[r2SCAN] amorphous Ga-Zn oxide (Ga:Zn = 1:2), Zn atom (bonded to 4 O; 2.99 Å from the defect) at interstitial H (charge +1; as a hydroxyl; nearest metals Zn at 2.3 Å, Ga at 2.4 Å, Ga at 2.8 Å, Zn at 3.0 Å and Zn at 3.1 Å) (remark: not checked against measurements; a learned potential made the glass; includes a lasting rearrangement of the glass; without the cell's charged background, about 0.2 eV higher per unit of positive charge; with the core hole its sign may differ): Zn 1s binding energy shift in the initial-state approximation, relative to the Zn mean in the pristine film = 0.34 eV, initial-state chemical shift of the Zn 1s XPS binding energy from the same atom's defect-free value = 0.39 eV
[r2SCAN] non-crystalline In–Ga–Zn oxide with [In]:[Ga]:[Zn] = 1:1:2, Zn atom (bonded to 3 O; to 4 O without the defect; 3.17 Å from the defect) at interstitial H (charge -1; as a hydroxyl; nearest metals Zn at 2.5 Å, Zn at 2.5 Å, Zn at 2.6 Å, Ga at 2.7 Å and In at 2.8 Å) (remark: not checked against measurements; a learned potential made the glass; metals trap two of the electrons, and in HSE06 such forms are almost never as stable as charge +1; includes a lasting rearrangement of the glass; without the cell's charged background, about 0.2 eV higher per unit of positive charge; with the core hole its sign may differ): Zn 1s binding energy shift in the initial-state approximation, relative to the Zn mean in the pristine film = 0.36 eV, initial-state chemical shift of the Zn 1s XPS binding energy from the same atom's defect-free value = 0.89 eV
[r2SCAN] reduced-density amorphous InGaZnO4 (ρ = 4.75 g cm⁻³), Zn atom (bonded to 4 O; 2.61 Å from the defect) at interstitial H (charge -1; as a hydroxyl; nearest metals Zn at 2.6 Å, Zn at 2.6 Å, In at 2.7 Å, Ga at 2.8 Å and Ga at 3.1 Å) (remark: not checked against measurements; a learned potential made the glass; metals trap two of the electrons, and in HSE06 such forms are almost never as stable as charge +1; without the cell's charged background, about 0.2 eV higher per unit of positive charge; with the core hole its sign may differ): Zn 1s binding energy shift in the initial-state approximation, relative to the Zn mean in the pristine film = -0.16 eV, initial-state chemical shift of the Zn 1s XPS binding energy from the same atom's defect-free value = -0.27 eV
[r2SCAN] amorphous In-Ga-Zn oxide (In:Ga:Zn = 1:4:1), Zn atom (bonded to 5 O; 3.93 Å from the defect) at an O vacancy (charge 0; the missing O was bonded to 3 Ga; nearest metals Ga at 1.6 Å, Ga at 1.7 Å, Ga at 2.4 Å, Ga at 2.8 Å and Ga at 3.2 Å) (remark: not checked against measurements; a learned potential made the glass; with the core hole its sign may differ): Zn 1s binding energy shift in the initial-state approximation, relative to the Zn mean in the pristine film = -0.37 eV, initial-state chemical shift of the Zn 1s XPS binding energy from the same atom's defect-free value = 0.02 eV
[r2SCAN] amorphous In-Zn oxide (In:Zn = 1:3), Zn atom (bonded to 4 O and 1 H; to 4 O without the defect; 1.73 Å from the defect) at interstitial H (charge -1; as H on metal; nearest metals Zn at 1.7 Å, Zn at 1.7 Å, Zn at 2.6 Å, In at 3.0 Å and Zn at 3.1 Å) (remark: not checked against measurements; a learned potential made the glass; usually not the lowest form at this charge; includes a lasting rearrangement of the glass; without the cell's charged background, about 0.2 eV higher per unit of positive charge; with the core hole its sign may differ): Zn 1s binding energy shift in the initial-state approximation, relative to the Zn mean in the pristine film = 0.30 eV, initial-state chemical shift of the Zn 1s XPS binding energy from the same atom's defect-free value = 0.42 eV
[r2SCAN] non-crystalline In–Ga–Zn oxide with [In]:[Ga]:[Zn] = 1:1:4, Zn atom (bonded to 4 O; 3.85 Å from the defect) at interstitial H (charge -1; as H on metal; nearest metals In at 1.8 Å, Ga at 2.4 Å, Zn at 2.6 Å, Zn at 2.7 Å and Ga at 3.3 Å) (remark: not checked against measurements; a learned potential made the glass; usually not the lowest form at this charge; without the cell's charged background, about 0.2 eV higher per unit of positive charge; with the core hole its sign may differ): Zn 1s binding energy shift in the initial-state approximation, relative to the Zn mean in the pristine film = -0.28 eV, initial-state chemical shift of the Zn 1s XPS binding energy from the same atom's defect-free value = 0.03 eV
[r2SCAN] non-crystalline In–Ga–Zn oxide with [In]:[Ga]:[Zn] = 2:1:3, Zn atom (bonded to 4 O and 1 H; to 4 O without the defect; 1.86 Å from the defect) at interstitial H (charge -1; as H on metal; nearest metals Zn at 1.6 Å, Zn at 1.9 Å, Zn at 2.8 Å, Zn at 3.0 Å and In at 3.1 Å) (remark: not checked against measurements; a learned potential made the glass; the structure isn't a minimum in HSE06; usually not the lowest form at this charge; without the cell's charged background, about 0.2 eV higher per unit of positive charge; with the core hole its sign may differ): Zn 1s binding energy shift in the initial-state approximation, relative to the Zn mean in the pristine film = 0.14 eV, initial-state chemical shift of the Zn 1s XPS binding energy from the same atom's defect-free value = 0.27 eV
[r2SCAN] non-crystalline In–Ga–Zn oxide with [In]:[Ga]:[Zn] = 1:3:6, Zn atom (bonded to 4 O; to 5 O without the defect; 2.49 Å from the defect) at an O vacancy (charge 0; the missing O was bonded to 1 Ga and 3 Zn; nearest metals Zn at 2.1 Å, Zn at 2.1 Å, Zn at 2.5 Å, Ga at 2.6 Å and Ga at 3.1 Å) (remark: not checked against measurements; a learned potential made the glass; with the core hole its sign may differ): Zn 1s binding energy shift in the initial-state approximation, relative to the Zn mean in the pristine film = 0.42 eV, initial-state chemical shift of the Zn 1s XPS binding energy from the same atom's defect-free value = 0.13 eV
[r2SCAN] amorphous In-Ga-Zn oxide (In:Ga:Zn = 3:1:2), Zn atom (bonded to 4 O; 3.62 Å from the defect) at interstitial H (charge +1; as a hydroxyl; nearest metals Zn at 2.4 Å, In at 2.5 Å, In at 2.7 Å, Ga at 3.0 Å and In at 3.0 Å) (remark: not checked against measurements; a learned potential made the glass; without the cell's charged background, about 0.2 eV higher per unit of positive charge; with the core hole its sign may differ): Zn 1s binding energy shift in the initial-state approximation, relative to the Zn mean in the pristine film = 0.25 eV, initial-state chemical shift of the Zn 1s XPS binding energy from the same atom's defect-free value = -0.01 eV
[r2SCAN] amorphous In-Ga-Zn oxide (In:Ga:Zn = 4:2:3), Zn atom (bonded to 4 O; 3.77 Å from the defect) at an O vacancy holding one H (charge +1; as H on metal; the missing O was bonded to 1 In, 1 Ga and 1 Zn; nearest metals Ga at 1.9 Å, Zn at 2.3 Å, In at 2.6 Å, Zn at 3.0 Å and In at 3.5 Å) (remark: not checked against measurements; a learned potential made the glass; without the cell's charged background, about 0.2 eV higher per unit of positive charge; with the core hole its sign may differ): Zn 1s binding energy shift in the initial-state approximation, relative to the Zn mean in the pristine film = 0.10 eV, initial-state chemical shift of the Zn 1s XPS binding energy from the same atom's defect-free value = 0.01 eV
[r2SCAN] a-InZnO (In:Zn = 5:1), Zn atom (neighbours O at 1.95, 2.01, 2.07 and 2.13 Å; nearest metal Zn at 3.26 Å), quenched sample no. 1, free of defects (remark: not checked against measurements; a learned potential made the glass): Zn 1s binding energy shift in the initial-state approximation, relative to the Zn mean in the pristine film = 0.18 eV
[r2SCAN] amorphous In-Ga-Zn oxide (In:Ga:Zn = 5:1:6), Zn atom (bonded to 5 O; to 4 O without the defect; 3.02 Å from the defect) at an O vacancy (charge +2; the missing O was bonded to 2 In and 2 Zn; nearest metals Zn at 2.0 Å, Zn at 2.4 Å, In at 2.4 Å, In at 2.7 Å and Zn at 3.0 Å) (remark: not checked against measurements; a learned potential made the glass; without the cell's charged background, about 0.2 eV higher per unit of positive charge; with the core hole its sign may differ): Zn 1s binding energy shift in the initial-state approximation, relative to the Zn mean in the pristine film = -0.07 eV, initial-state chemical shift of the Zn 1s XPS binding energy from the same atom's defect-free value = -0.06 eV